methyl-terminated amorphous SiO₂ with residual OH (2.8 Si-CH₃ and 1.4 OH per nm²), a model of SiOCH, reaction O-H* + Si2Cl6 → O-SiCl3* + SiHCl3, 1.45 nm² supercell; optB88-vdW//r2SCAN+rVV10 (remark: r2SCAN+rVV10 missed its lab check on barriers; one patch of a glass that a learned potential made; the slab may have a lower form); reaction barrier from the adsorbed state 1.54 eV; energy of the transition state with respect to the separated reactants 0.80 eV
amorphous indium gallium zinc oxide with an atomic ratio of In:Ga:Zn = 2:1:3, In atom (bonded to 5 O; 2.61 Å from the defect) at an O vacancy holding two H (charge +2; as one H on metal and a hydroxyl; the missing O was bonded to 1 In and 3 Zn; nearest metals Zn at 1.7 Å, Zn at 2.2 Å, Zn at 2.2 Å, In at 2.5 Å and Zn at 3.0 Å); HSE06 on r2SCAN geometries (remark: such values missed their lab check, which had only other elements; a learned potential made the glass); indium-115 quadrupolar coupling C_Q -232 MHz
clean monoclinic HfO₂(001) surface, C atom (bonded to O and 2 C, and to O of the surface) of intact adsorbed acetylacetone (enol), 0.95 nm⁻² coverage; r2SCAN+rVV10 (remark: the surface is metastable, as it has a lower form; at best metastable, as a reacted form is lower; a bond of the surface opens); bonded C–O distance 1.47 Å; d_min(C–C) 1.49 Å; longest C–C bond 1.51 Å; r(C_ads–O_surf) 1.43 Å; height above the topmost non-hydrogen atom of the adsorbate-free surface 1.5 Å
TiSi2 (Fddd), Ru on Ti's site, rich limits set by the pure elements or spontaneous vacancies, ignoring other compounds; DFT-r2SCAN (remark: not checked against measurements); Ru impurity formation energy in the Ti-rich limit, referenced to bulk Ru 0.40 eV; Ru impurity formation energy in the Si-rich limit, referenced to bulk Ru -1.19 eV
adsorbed AlBrCl₂ on the Al-terminated γ-TiAl(110) surface; r2SCAN+rVV10//rev-vdW-DF2 (remark: the same calculation in rev-vdW-DF2 missed its lab check on binding energies; the slab's lower magnetic state isn't used); G_ads (harmonic), 10 Pa, 200 °C -0.84 eV; G_ads (harmonic), 10 Pa, 300 °C -0.58 eV; G_ads (harmonic), 10 Pa, 400 °C -0.32 eV
α-Al₂O₃ (0001) (hydroxylated, bridging OH: 15.3 nm⁻²), surface O atom (bonded to H and Al, and to Sn of the adsorbate; donating 2 H bonds to O; 0.4 Å above the adsorbate-free surface's top heavy atom) beside intact adsorbed SnBr4, 0.73 nm⁻² coverage; r2SCAN+rVV10 (remark: a bond of the surface opens); bonded O–H distance 1.00 Å; bonded O–Al distance 1.98 Å; distance from surface O to the bonded Sn atom of the adsorbate 2.08 Å; shortest donated H···O hydrogen-bond length 1.82 Å
InGaZnO₄ (P2/m), Si–Zn complex (Si_Ga–Zn_Ga), Ga and Zn ordered in rows, charge +1, spin 1/2, about C1 symmetry, nucleus: Zn with 5 O at 1.95 to 2.17 Å, part of the defect, 2.15 Å from the atom with the most spin; DD-PBE0 on HSE06 geometries (remark: the isotropic part lacks core polarization); a_iso(⁶⁷Zn) -9.59 MHz; ⁶⁷Zn dipolar hyperfine coupling T (A∥ = a_iso + 2T) 0.25 MHz
gaseous CuCp2⁺, singlet, rearranged, cation of: bis(cyclopentadienyl)copper; ωB97X-D3(BJ); Cu-C distance (min.) 2.129 Å